{"compound": "cubic AlCoMn2", "space_group": "F-43m, no. 216", "system": "-0.75% (110) biaxial strain", "method": "HSE06", "computed electronic band gap [eV]": 0.00}
{"compound": "tetragonal PtFe2Cr", "space_group": "I-4m2, no. 119", "method": "PBEsol", "remark": "doubtful", "elastic stiffness coefficient c33 [GPa]": 311.4, "elastic stiffness coefficient c44 [GPa]": 149.2, "ν_VRH": 0.246, "polycrystalline P-wave velocity [km s⁻¹]": 5.405, "transverse sound velocity vt of the polycrystalline aggregate [km s⁻¹]": 3.138, "Debye characteristic temperature from elastic data [K]": 450.1}
{"compound": "tetragonal Al4NiCuMo10", "space_group": "I-42m, no. 121", "method": "SevenNet-0 (machine-learned potential)", "volume per atom [Å^3/atom]": 15.1}
{"compound": "tetragonal Ga2Au2Ce", "space_group": "I4/mmm, no. 139", "method": "r²SCAN+SOC", "remark": "doubtful", "magnetization M [μB/atom]": 0.20}